{"formula": "VIrAl2", "sg": "Fm-3m", "case": "(110) facet, d_slab = 4.3 Å", "xc": "PBEsol", "magnetic moment [μB/atom]": 0.40}
{"formula": "Ti3Mo2", "case": "(0001) thin film, approximately 9 Å thick, {111} in cubic notation, with vanadium replacing the outermost titanium", "xc": "LDA", "magnetic moment [μB/atom]": 0.00}
{"formula": "hexagonal CsVCl3", "sg": "P63/mmc", "case": "(10-10) surface, 12.4 Å film", "xc": "PBEsol", "remark": "not the ground state; doubtful: differences from other cells or methods may come from unequal k-meshes, smearings or other settings", "magnetic moment [μB/atom]": 0.45}
{"formula": "Cs2LiCrBr6", "sg": "P-3m1", "case": "(10-10) surface, 12.9 Å film", "xc": "PBEsol", "magnetic moment [μB/atom]": 0.30}
{"formula": "La2ZnIrO6", "sg": "P21/c", "case": "(010) surface, 11.5 Å film", "xc": "vdW-DF-C09", "magnetic moment [μB/atom]": 0.10}
{"formula": "LaFe2Si", "sg": "R-3m", "case": "(11-20) facet, d_slab = 6.1 Å", "xc": "PBEsol", "magnetic moment [μB/atom]": 0.68}
{"formula": "B2 GdAl", "sg": "Pm-3m", "xc": "r²SCAN", "magnetic moment [μB/atom]": 3.59}
{"formula": "Mg4Co", "sg": "C2/c", "case": "(001) facet, d_slab = 15.6 Å", "xc": "PBEsol", "magnetic moment [μB/atom]": 0.15}